PBEsol gives the (100) surface of V8Ni in I4/mmm (17.4 Å thick film) (remark: doubtful: the cells may be in different spin or electronic states, so their differences needn't come from the stated change) a D(E) averaged from about 0.2 eV below to about 0.2 eV above EF of 1.278 states/eV per atom.
PBEsol predicts that RuPt2Al4 in R-3m has a D(E) averaged from about 0.4 eV below to about 0.4 eV above EF of 0.295 states/eV per atom.